Calculated properties

TlGaF4 (space group I-4m2) by DFT (PBEsol) => mh* (harmonic average over directions) 1.245 mₑ, isotropic shear modulus μ (Hill approximation) 9.61 GPa, aggregate Young's modulus Y (VRH) 25.43 GPa, C11 49.60 GPa, C12 16.10 GPa
Ba₂ZrTiO₆ (space group P4/mmm, no. 123) by revPBE => conduction-band effective mass 0.63 mₑ